First-principles data

compound & symmetry & system & functional & remark & result \\
\hline
tetragonal WSiO$_{4}$ & I4$_{1}$md, No. 109 & at the lattice parameters of RuWO$_{4}$ & vdW-DF-C09 & - & density of states within about 0.4 eV of the Fermi level 0.595 states/eV per atom \\
monoclinic Be$_{3}$ZnSeTe$_{3}$ & Pm, No. 6 & - & HSE06 & - & calculated smallest direct gap 2.295 eV \\
tetragonal CaLiSn & I4/mmm, No. 139 & - & WC & - & lowest optical phonon at the zone centre (negative if imaginary) 61.00 cm⁻¹ \\
MnPt2Ni2 & C2/m & - & r2SCAN & not the ground state & lowest optical phonon at the zone centre (negative if imaginary) 117.2 cm⁻¹ \\